Calculated properties

compound & space group & method & result \\
\hline
Mg₇SBr₁₂ & R-3 & r²SCAN+rVV10 & distance between the nearest magnesium and bromine atoms 2.61 Å; distance between the nearest magnesium and sulfur atoms 2.65 Å \\
TiSb₃(PO₄)₆ & R3 & r²SCAN+U shifted to the HSE06 gap & n∞ 1.81; ion-clamped dielectric constant 3.26; refractive index n (λ = 589 nm) 1.75; long-wavelength Δn 0.047; Δn at 589 nm 0.075; direct optical absorption onset E_onset at 1 μm⁻¹ 1.38 eV \\
BaSrCuTe₃ & Cmcm & HSE06 & calculated band-gap energy 0.00 eV \\
Pd₅Pt₆Ag & Immm & r2SCAN & Pd-4d N(EF) per eV per Pd atom 1.49; Pt-5d N(EF) per eV per Pt atom 1.71; Ag-4d N(EF) per eV per Ag atom 0.21 \\
Mg₁₄NiMnO₁₆ & P4/mmm & HSE06 & calculated band-gap energy 3.94 eV \\
Ti2Ni3CuAl2 & P3m1 & r2SCAN & interband part of Im ε(ω) at a photon energy of 0.5 eV 24; interband part of Im ε(ω) at a photon energy of 0.75 eV 36; interband part of Im ε(ω) at a photon energy of 1 eV 32; interband part of Im ε(ω) at a photon energy of 1.25 eV 16; interband part of Im ε(ω) at a photon energy of 1.5 eV 13; interband part of Im ε(ω) at a photon energy of 2 eV 29 \\
EuH₂P₂O₇ & C2/c & r2SCAN & saturation magnetisation μ_0M_s 0.52 T \\
FeCrV₂O₈ & C2/m & r²SCAN+U shifted to the HSE06 gap & refractive index at 589 nm at 31° to the c axis 2.29; n(589 nm) at 5° from the b axis 2.36; index of refraction at 49° to the a-axis for a wavelength of 589 nm 2.40 \\
CaMg₂CuAu₄ & R-3m & r2SCAN & V/N 18.9 Å³ per atom \\
CaRuRh₂Ga₄ & R-3m & r2SCAN & average imaginary part of the interband relative permittivity (800–2500 nm) 25 \\
Rb₃PbF₇ & Cm & r²SCAN + SOC & valence-band spin splitting Δv 0.00 meV; spin splitting of the conduction band 0.00 meV \\
Cr₅Ir & P4/mmm & r2SCAN & reflectivity (450 nm) 56 %; reflectivity (550 nm) 56 %; reflectivity (633 nm) 56 %; reflectivity (650 nm) 56 % \\